Calculated properties

Ga₃ZnAu₄Ba₂ (C222), Ga-site Al (Al(Ga)) (4-fold site), 1 of 9 replaced / r²SCAN / lattice parameter a: 6.607 Å / unit-cell parameter b: 6.609 Å / lattice parameter c: 10.45 Å / mean dopant-site bond length (CN = 4): 2.625 Å / change in average atomic volume: 0.016 %
Cd3Zn2SSe4 (Cm) / r²SCAN / lattice parameter a: 7.198 Å / unit-cell parameter b: 4.156 Å / lattice parameter c: 17.30 Å
Pd₃Sb₂ (Ibam) / r²SCAN / lattice parameter a: 6.602 Å / unit-cell parameter b: 10.91 Å / lattice parameter c: 5.314 Å
B11 TiAu (P4/nmm), Pt substituting for Ti, 1 in 16 / r²SCAN / lattice parameter a: 3.330 Å / lattice parameter c: 6.072 Å / mean dopant-site bond length (CN = 14): 3.011 Å / change in average atomic volume: 0.029 %